We ran BEEF-vdW on Co₃Sn₂AgIn₂ in R3m (on the lattice of Co3Ni2AgIn2) and found that its net moment is 0.1 μB per atom.
We ran r²SCAN on Li₃CuF₆ in R3 (on the lattice of Li3AgF6) (remark: doubtful: the cells may be in different spin or electronic states, so their differences needn't come from the stated change) and found that its net moment is 0.2 μB per atom.
When UPtSn in P-62m (+1% uniaxial strain along [1-100]) is calculated with DFT-LDA, the net moment is 0.9 μB per atom.
We ran HSE on DyRu₂BP in Cmcm (-1.5% biaxial strain in the (001) plane) and found that its net moment is 1.0 μB per atom.